First-principles data

## ordered SnS1.5Se0.5, sheet
DFT-LDA results
electron affinity: 5.51 eV